Calculated properties

the transition state of the gas-phase abstraction Al(CH3)2Cl + O → Al(CH2)(CH3)Cl + OH, triplet path by ωB97X-D3(BJ) → imag. freq. (abs. value) 1592 cm^-1, Al···O separation in the additional bonding contact between the reactants 1.76 Å, MBO(Al–O) for the additional bond between reactants 1 and 2 1.03, C···O separation in the additional bonding contact between the reactants 2.37 Å, MBO(C–O) for the additional bond between reactants 1 and 2 0.13, Hirshfeld group charge Q of the atoms originating from the first reactant 0.33 e
third transition state in the aqueous cleavage of the Zn-O bond of Zn(OH)(H2O)2-OZn(OH)(H2O)2 (a cluster model of an oxide of In, Ga, Zn or Sn, such as IGZO or ITO) by H2PO4⁻, 3 further explicit waters, etchant at 1 mol/L, a path on which the metal first binds the new group; at this point: Zn-O breaks by B3LYP-D4/C-PCM → unsigned wavenumber of the imaginary mode 51 cm^-1
the transition state of the gas-phase ligand exchange NbI5 + Al(C2H5)3 → Nb(C2H5)I4 + Al(C2H5)2I, singlet path, step 1 of 2 by ωB97X-D3(BJ) → imag. freq. (abs. value) 39 cm^-1, Hirshfeld group charge Q of the atoms originating from the first reactant 0.18 e
the transition state of the gas-phase abstraction GeCl2 + SiCl3 → GeCl + SiCl4, doublet path by ωB97X-D3(BJ) → imag. freq. (abs. value) 46 cm^-1, Ge···Si separation in the additional bonding contact between the reactants 2.59 Å, MBO(Ge–Si) for the additional bond between reactants 1 and 2 0.55, Hirshfeld group charge Q of the atoms originating from the first reactant 0.03 e, net spin population on the first reactant fragment 0.64
activated complex in the gas-phase protolytic reaction between GeCl4 and (CH3)2NNH2 that yields GeCl3NHN(CH3)2 and HCl, singlet reaction channel by ωB97X-D3(BJ) → imag. freq. (abs. value) 135 cm^-1, Hirshfeld group charge Q of the atoms originating from the first reactant -0.30 e
the transition state of the gas-phase oxidative addition Rh(Me-amd)(CO)2 + CH4 → RhH(Me-amd)(CH3)(CO)2, singlet path; Me-amd: N,N'-dimethylacetamidinate by ωB97X-D3(BJ) → imag. freq. (abs. value) 995 cm^-1, Hirshfeld group charge Q of the atoms originating from the first reactant 0.07 e
second transition state in the aqueous cleavage of the Al-O bond of Al(OH)2(H2O)-OAl(OH)2(H2O) (a cluster model of Al2O3) by acetic acid, 3 further explicit waters, etchant at 1 mol/L, a path on which the metal first binds the new group; at this point: Al-O breaks by B3LYP-D4/C-PCM → unsigned wavenumber of the imaginary mode 104 cm^-1
gas-phase Ta(CH3)3Cl2 + NH2 → Ta(CH2)(CH3)2Cl2 + NH3 abstraction transition state, doublet pathway by ωB97X-D3(BJ) → imag. freq. (abs. value) 1112 cm^-1, Ta···N separation in the additional bonding contact between the reactants 2.17 Å, MBO(Ta–N) for the additional bond between reactants 1 and 2 0.70, Hirshfeld group charge Q of the atoms originating from the first reactant 0.06 e, net spin population on the first reactant fragment 0.86